{"compound": "Y5Ni6In11", "space_group": "Cmmm, No. 65", "method": "r2SCAN", "ρ × λ (worst axis) [×10⁻¹⁶ Ω m²]": 63.7}
{"compound": "LiFeAlF6", "space_group": "P42nm, No. 102", "method": "r²SCAN+U", "local magnetic moment on Fe [μB]": 3.48}
{"compound": "MnRh3Pt", "space_group": "P21/m", "method": "r2SCAN", "magnitude of the Mn spin magnetic moment with spin-orbit coupling [μB]": 3.76}
{"compound": "Ba2AlSi", "space_group": "Amm2", "method": "r2SCAN", "density of electronic states at εF [per eV per atom]": 0.36}
{"compound": "layered lithium niobite", "method": "r2SCAN", "electron effective mass m* [m0]": 2.70}
{"compound": "FeGaF5", "space_group": "C2/m, No. 12", "method": "r²SCAN+U", "rigidity modulus [GPa]": 38.6, "elastic modulus (E) [GPa]": 92.7, "Poisson's ratio ν": 0.20, "volumetric mass density [g/cm3]": 4.18, "K [GPa]": 41.3, "A^U": 3.9}
{"compound": "ScPt3Zn2", "space_group": "P4/mmm, No. 123", "method": "r2SCAN", "interband contribution to ε2 at 3 eV": 10, "interband contribution to ε2 at 5 eV": 9.4}
{"compound": "Ba2Pd4Sn3Ge", "space_group": "P-4m2, No. 115", "method": "r2SCAN", "zz component of the Ba electric-field-gradient tensor in its principal axis system [×10²¹ V/m²]": -0.72, "asymmetry parameter of the electric field gradient at Ba": 0.74, "absolute value of eQV_zz/h at the barium nucleus [MHz]": 4.13, "highest Ba NQR frequency [MHz]": 2.24, "zz component of the Ge electric-field-gradient tensor in its principal axis system [×10²¹ V/m²]": -9.06, "asymmetry parameter of the electric field gradient at Ge": 0.00}
{"compound": "ScMgAg4", "space_group": "Cmmm, No. 65", "method": "r2SCAN", "zz component of the Sc electric-field-gradient tensor in its principal axis system [×10²¹ V/m²]": -0.66, "asymmetry parameter of the electric field gradient at Sc": 0.74, "absolute value of eQV_zz/h at the scandium nucleus [MHz]": 3.52, "highest Sc NQR frequency [MHz]": 0.709, "zz component of the Mg electric-field-gradient tensor in its principal axis system [×10²¹ V/m²]": 0.62, "asymmetry parameter of the electric field gradient at Mg": 0.32}
{"compound": "RbCd2F6", "space_group": "P-31m, No. 162", "method": "r2SCAN", "zz component of the Rb electric-field-gradient tensor in its principal axis system [×10²¹ V/m²]": -1.00, "asymmetry parameter of the electric field gradient at Rb": 0.00, "absolute value of eQV_zz/h at the rubidium nucleus [MHz]": 3.23, "highest Rb NQR frequency [MHz]": 1.61, "zz component of the Cd electric-field-gradient tensor in its principal axis system [×10²¹ V/m²]": 3.26, "asymmetry parameter of the electric field gradient at Cd": 0.00}
{"compound": "LiFeV(P2O7)2", "space_group": "P1, No. 1", "method": "r²SCAN+U", "DOS effective mass md* of the conduction band [m0]": 5.7, "effective density of states in the conduction band at 300 K [cm⁻³]": 3.4e+20, "E(next same-spin CB) − E(lowest CB) [eV]": 0.18, "separation between Ec↑ and Ec↓ [eV]": 0.85, "effective mass of holes [m0]": 24, "hole DOS mass mdh [m0]": 9.8}
{"compound": "In2F3", "space_group": "C2/m, No. 12", "method": "GW (G0W0 from r²SCAN)", "calculated lowest direct bandgap [eV]": 3.67, "quasiparticle weight at the valence band maximum": 0.78, "quasiparticle renormalization factor Z at the CBM": 0.81, "bandgap calculated with spin–orbit coupling (SOC) [eV]": 2.66, "calculated smallest direct gap including spin–orbit coupling (SOC) [eV]": 3.66}
{"compound": "Ti3ZnAl", "space_group": "Cmcm, No. 63", "method": "r2SCAN", "mean Bader basin volume V_Bader of Ti [Å^3]": 14.1, "mean Bader basin volume V_Bader of Zn [Å^3]": 20.2, "mean Bader basin volume V_Bader of Al [Å^3]": 18.3}
{"compound": "Y3PtAl3Ge2", "space_group": "P-62m", "method": "r2SCAN", "rigidity modulus [GPa]": 57.3, "elastic modulus (E) [GPa]": 144, "Poisson's ratio ν": 0.25, "volumetric mass density [g/cm3]": 6.42, "K [GPa]": 96.8, "A^U": 1.1}
{"compound": "GaSe2", "space_group": "P-1, No. 2", "method": "r²SCAN+rVV10", "zz component of the Ga electric-field-gradient tensor in its principal axis system [×10²¹ V/m²]": -6.32, "asymmetry parameter of the electric field gradient at Ga": 0.31, "absolute value of eQV_zz/h at the gallium nucleus [MHz]": 26.1, "highest Ga NQR frequency [MHz]": 13.3}
{"compound": "MnInF5", "space_group": "C2/c, No. 15", "method": "r²SCAN+U shifted to the HSE06 gap", "nc(589 nm)": 1.47, "refractive index along the b axis at 589 nm": 1.50, "index of refraction for 589 nm light polarized perpendicular to the bc-plane": 1.50}